{"compound": "reaction Ru(hfac)2* → Ru(CF3C(O)CC(CF3)O)(hfac)* + H* on Ru(0001)", "system": "hfac: hexafluoroacetylacetonate", "method": "harmonic transition-state theory on rev-vdW-DF2", "remark": "this method missed its lab check on barriers", "decadic logarithm of the forward rate coefficient in s⁻¹ at 200 °C": 1.2, "decadic logarithm of the forward rate coefficient in s⁻¹ at 300 °C": 3.4, "decadic logarithm of the forward rate coefficient in s⁻¹ at 400 °C": 5.0, "log10 of the reverse rate constant in s⁻¹ at 300 °C, per site at unit coverages": 3.0}